Calculated properties

Formula & System & Theory & Remark & Energy relative to the start at s = 0.04 Å [meV per 8-atom cell] & Energy relative to the start at s = 0.08 Å [meV per 8-atom cell] & Energy relative to the start at s = 0.13 Å [meV per 8-atom cell] & Energy relative to the start at s = 0.2 Å [meV per 8-atom cell] & Energy relative to the start at s = 0.25 Å [meV per 8-atom cell] \\
\hline
monolayer NbOBr$_{2}$ (NbOI$_{2}$ type) & uniform polarization reversal at fixed lattice, s is the path length over all atoms & r2SCAN+rVV10 & not checked against measurements & 3.0 & 10.5 & 16.3 & 9.4 & 7.1 \\